DFT results

r²SCAN predicts that Ba2Pd6GeTe (C2/m) has an imaginary part of the dielectric constant due to interband transitions at 3 eV of 9.5 and an imaginary part of the dielectric constant due to interband transitions at 5 eV of 4.7.
r2SCAN+rVV10 gives C4H9NOS2 (P-1) an electron effective mass at 21° from the b axis of 1.8 m_0, an electron effective mass at 17° from [111] of 2.3 m_0 and an electron effective mass at 15° from [1−1−1] of 8.5 m_0.